Formula	Symmetry	Case	Functional	Remark	Result
gallium nitride GaN	-	F incorporated on the N sublattice adjacent to F incorporated on the N sublattice, charge +1, spin 1/2, about C1 symmetry, nucleus: Ga with 3 N at 1.95 to 1.99 Å, with the most spin	r²SCAN on HSE06 geometries	this charge is never the stable one	⁶⁹Ga quadrupolar coupling constant C_Q 22.7 MHz; atomic spin population (Voronoi partitioning) 0.217 electrons
a-Ga2O3	-	Ga atom (bonded to 5 O; 2.92 Å from the defect) at interstitial H (charge +1; as a hydroxyl; nearest metals Ga at 2.3 Å, Ga at 2.6 Å, Ga at 2.7 Å, Ga at 2.7 Å and Ga at 2.9 Å)	DFT (r2SCAN)	such values missed their lab check; a learned potential made the glass	⁷¹Ga QCC (C_Q) 11.4 MHz; EFG tensor asymmetry 0.62
cubic ZnS	-	Na incorporated on the Zn sublattice adjacent to a vacancy on the Zn sublattice, charge -1, atom: Na with 5 S at 2.61 to 2.89 Å and 2 Zn at 2.97 Å, part of the defect	PBEsol ΔSCF on r²SCAN geometries	such values missed their lab check, which had only other elements	Na 1s core-level shift with respect to Na_Zn in the -1 charge state 0.80 eV
Y2O3(111) (bixbyite, hydroxylated, bridging OH: 3.1 nm⁻²)	-	surface Y atom (bonded to 5 O, and to Cl of the adsorbate; 1.5 Å below the adsorbate-free surface's top heavy atom) beside reacted MoO2Cl2 (split into ClMoO2 (on O and Y) and Cl (on Y)), adsorbate coverage of 0.52 per nm²	PBEsol ΔSCF on r²SCAN+rVV10 geometries	its lab check passed, but had no case like this; its calibration, in a metal, may not carry over; other products may be lower; less sure for a transition metal in a compound	Y 3d5/2 binding energy (referenced to the vacuum level of the adsorbate-free surface, calibrated to one measured line) 160.28 eV
polar orthorhombic (Pca21) Hf0.5Zr0.5O2 with Mg on 6.25% of the cation sites and Ta on 12.5% of the cation sites	-	stress-free, one quasi-random Hf13Zr13Ta4Mg2O64 cell, single domain, axis 1 the long one and 3 along the polarization as counted from fluorite	DFT-PBEsol	not checked against measurements	piezoelectric modulus d33 -2.2 pm/V; piezoelectric modulus d31 -4.1 pm/V; piezoelectric modulus d32 -2.2 pm/V; piezoelectric modulus d15 -3.2 pm/V; piezoelectric modulus d24 8.6 pm/V; substrate-clamped piezoelectric response d33,f along c -4.01 pm/V
amorphous In-Zn-O with In:Zn = 5:1	-	O atom (neighbours Zn at 1.99 Å (which has 4 O), In at 2.11 Å (6 O), In at 2.12 Å (5 O); 3.23 Å from the defect) at an O vacancy (charge 0; the missing O was bonded to 3 In and 1 Zn; nearest metals In at 2.0 Å, In at 2.2 Å, In at 2.5 Å, Zn at 3.3 Å and In at 3.5 Å), broadening of 1 eV, energy axis shifted so the ZnO peak matches experiment	r²SCAN with a full core hole	such values missed their lab check; a learned potential made the glass; it may ionize in a larger cell	X-ray absorption onset E_onset at the O K edge (0.25 Mb criterion) 531.11 eV; centre of gravity of the oxygen K-edge X-ray absorption spectrum over 528–548 eV 538.37 eV; O K-edge XANES peak energy (peak 1 of 4) 532.7 eV; absorption peak position E_peak at the O K edge (peak 2 of 4) 538.4 eV; energy of the 3rd of 4 absorption maxima at the oxygen K edge 542.3 eV; O K-edge XAS peak position (4th of 4 peaks) 544.8 eV
W(110) (clean surface)	-	C atom (in CH3N; bonded to 3 H and N) of the adsorbed product of the step NMe2* → NMe* + CH3* (earlier: NMe2 is adsorbed alone), adsorbate coverage of 0.88 per nm²	r²SCAN on r²SCAN+rVV10 geometries	the product may have lower forms	net Bader charge of the carbon atom in the ground state 0.29 e; final-state Bader charge of C, including the core-hole charge -0.76 e; increase in the adsorbate's Bader electron population with the core hole (an overestimate of the charge transfer) 0.53
amorphous Si2N2O with NH2, OH and NH surface densities of 1.7, 3.4 and 3.4 nm⁻², respectively	-	etch step (*NH)(*O)Si(OH)2 + H2O(g) → (*NH)Si(OH)3 + *OH (H2O breaking the Si-O back bond; once the site has reacted with 1 H2O), Si site with initial Si-O bond lengths of 1.62, 1.63 and 1.66 Å and Si-N of 1.71 Å, cleavage of the 1.66 Å bond, 1.18 nm² surface cell	r²SCAN+rVV10	its edge-sharing tetrahedra may be unusually reactive; one patch of a glass that a learned potential made; one site of one small amorphous model; the surface is metastable, as it has a lower form	ΔZPE of reaction, from isolated reactants to product 0.04 eV
ordered Mg0.5Zn0.5Se	P-4m2	Bi incorporated on the Zn sublattice, ordered phase of the alloy	r²SCAN+rVV10 with HSE06 band edges + a polaron self-interaction correction	spin-orbit coupling matters here, and is left out; the host's gap may be too narrow	charge-state transition level (+/0) referenced to the VBM 1.96 eV; charge-state transition level (+/0) under the CBM 0.98 eV
Ge(100)-(2×1), with one Cl on each dimer atom, after adsorbing 3.1 O per nm²	-	1.28 nm² cell	r²SCAN+rVV10	a rebuilt layer, which a real surface needn't reach; this method missed its lab check on level shifts	valence band maximum of the slab's upper half relative to vacuum -6.38 eV; lowest unoccupied state in the upper half of the slab, referenced to the vacuum level -5.05 eV
AlH2(N(CH3)2) adsorbed on Al/Ru-terminated RuAl(110)	-	-	rev-vdW-DF2	-	ΔZPE of adsorption 0.01 eV; q_Bader(ads) 0.58 e; adsorbate-induced work function change, one adsorbate per 1.01 nm² -0.36 eV; wavenumber of the stiffest harmonic adsorbate mode 2994 cm⁻¹
HCHO(ads) → CH2(ads) + O(ads) on Mo(110) at a (CH3)3CN precoverage of 2.9 nm⁻²	-	A = 1.75 nm²	r²SCAN+rVV10//rev-vdW-DF2	the same calculation in rev-vdW-DF2 missed its lab check on clean surfaces' barriers; any barrier to entering the layer is left out	E_TS − E(gas-phase reactant) -1.93 eV
reaction Ni(CO)4* → Ni(CO)3* + CO* on Ni-terminated δ-Ni2Si(100) (axes b < a < c) precovered with 2.9 N(CH3)2 per nm²	-	A = 1.05 nm²	rev-vdW-DF2	the layer rearranges into a higher form than its reference, and a lower one may exist; the saddle is mainly another motion than the bond's breaking	length of the breaking Ni-C bond in the transition state 1.91 Å; transition-state imaginary-mode wavenumber with immobile slab atoms, sign dropped 54 cm⁻¹; total net Bader charge of the adsorbed species in the TS geometry -0.82 e; zero-point vibrational energy correction to the forward reaction barrier -0.01 eV
amorphous Ga-Zn-O with Ga:Zn = 1:2	-	O atom (bonded to 1 Ga and 3 Zn at 1.87 to 2.10 Å), non-defective cell, melt-quench realization 7	HSE06 on r²SCAN geometries	such values missed their lab check; a learned potential made the glass	¹⁷O C_Q -2.79 MHz
wurtzite AlN	P63mc	Zn on Al's site next to interstitial H, charge +1, spin 1/2, about Cs symmetry, nucleus: N with 3 Al at 1.86 to 1.90 Å and 1 Zn at 1.89 Å, 3.35 Å from the atom with the most spin, mean of 2 alike	hybrid DFT (HSE06)	-	¹⁴N Fermi contact hyperfine constant 2.69 MHz; ¹⁴N anisotropic hyperfine constant b (A∥ = a + 2b) 5.86 MHz; ¹⁴N nuclear quadrupole coupling constant 1.48 MHz; asymmetry parameter of the electric-field-gradient (EFG) tensor 0.17; atomic spin population (Voronoi partitioning) 0.111 electrons; PAW-sphere s spin population of the atom 0.003 electrons
Mo2C	Pbcn	Pt migration by the vacancy mechanism, on Mo's site, paired with a vacancy of Mo, axes a < c < b	optB86b-vdW on r²SCAN geometries	not checked against measurements	vacancy–solute binding energy, positive for attraction 0.47 eV